DFT results

* O vacancy near the interface of SiO2 on relaxed Si0.25Ge0.75(001), 0.5 Å into the amorphous SiO2 from interface 2, at a site bonded to 2 Si: HISS (remark: one site in one model; shallow levels aren't counted) stable charge across the gap of Si0.25Ge0.75 0.00 e